* Sc-In compound ScIn [P4/mmm]: r2SCAN meta-GGA resistivity times mean free path along worst axis 18.9 ×10⁻¹⁶ Ω m²
* Zr-Ta-Rh compound Zr6TaRh5 [Immm]: r2SCAN meta-GGA interband ε2 (0.5 eV) 99, interband ε2 (0.75 eV) 65, interband ε2 (1 eV) 50, interband ε2 (1.25 eV) 43, interband ε2 (1.5 eV) 33, interband ε2 (2 eV) 22
* Cs2H2Po [C2/c]: r²SCAN+rVV10 formation energy -0.69 eV per atom
* FrRa2Cr2F11 (francium radium chromium fluoride) [I4/mmm]: r²SCAN+U electron density of states mass 4.7 m_e, effective density of conduction states at 300 K 2.5e+20 per cm³, distance to the next conduction band of its spin 0.22 eV, hole density of states mass 33 m_e, effective density of valence states at 300 K 4.9e+21 per cm³, distance to the next valence band of its spin 0.00 eV